Crystal, Functional, Remark, "E_th (thermochemical, 0 K) [eV]"
the gas-phase dissociative electron attachment e⁻ + MgH(NMe2) → MgH⁻ + NMe2, PBE0-D3(BJ)//ωB97X-D3(BJ), not checked against measurements, 1.91
the gas-phase ion-pair formation e⁻ + TiCl3(OPh) → TiCl3⁻ + OPh⁺ + e⁻, B2GP-PLYP-D3(BJ)//ωB97X-D3(BJ), not checked against measurements, 10.09
gas-phase SiCl3⁺ formation via e⁻ + Co(SiCl3)(CO)4 → Co(CO)4 + SiCl3⁺ + 2e⁻, ωB97M-V//ωB97X-D3(BJ), not checked against measurements; the double hybrid and the other functionals disagree, 10.31
dissociative electron attachment to gas-phase SiF(NH2)2 yielding F⁻ and Si(NH2)2, PBE0-D3(BJ)//ωB97X-D3(BJ), not checked against measurements, 1.34